Calculated properties

rev-vdW-DF2 gives the cyclo-CH₂CH₂CH₂CH₂CH₂CH adsorption structure on Ni(111) a shortest C–Ni bond length between adsorbate and surface of 2.00 Å and a largest C-C bond length inside the adsorbate of 1.53 Å.